| crystal | symmetry | system | method | remark | result |
|---|---|---|---|---|---|
| MgO | Fm-3m | Zr on Mg's site, charge 0, spin 1, about D4h symmetry, nucleus: Zr with 6 O at 2.21 to 2.28 Å, part of the defect and with the most spin | DD-PBE0 on HSE06 geometries | not checked against measurements | ⁹¹Zr quadrupole coupling constant CQ 20.0 MHz |
| m-HfO2 | - | Ca incorporated on the Hf sublattice next to S incorporated on the O sublattice, charge -2, on the O site with 3 Hf at 2.04 to 2.14 Å, atom: S with 4 Hf at 2.37 to 3.13 Å, 8 O at 2.66 to 3.04 Å and 1 Ca at 2.70 Å, part of the defect | PBEsol ΔSCF on r2SCAN geometries | such values missed their lab check, which had only other elements | S 2p core-level shift with respect to S_O in the 0 charge state -0.61 eV |
| tetragonal (P42/nmc) HfO2 with Tb on 6.25% of the cation sites and compensating vacancies on 1.56% of the O sites | - | stress-free, one quasi-random Hf30Tb2O63 cell | PBEsol | not checked against measurements | shortest pseudocubic lattice parameter 5.065 Å; bpc (apc ≤ bpc ≤ cpc) 5.076 Å; long-axis lattice parameter of the pseudocubic cell 5.146 Å |
| amorphous mixed oxide of indium, gallium and zinc in the atomic proportions 10:1:1 | - | In atom (with a share of the trapped electrons; neighbours O at 2.13, 2.19, 2.30, 2.35 and 2.58 Å; nearest metal In at 3.20 Å; 2.01 Å from the defect) at an O vacancy (charge 0; the missing O was bonded to 4 In; nearest metals In at 1.8 Å, In at 2.0 Å, In at 2.4 Å, In at 2.7 Å and In at 3.9 Å) | LAK ΔSCF on r2SCAN geometries | not checked against measurements; a learned potential made the glass | In 3d core-level shift (CLS) from the mean In binding energy in the pristine film 0.06 eV |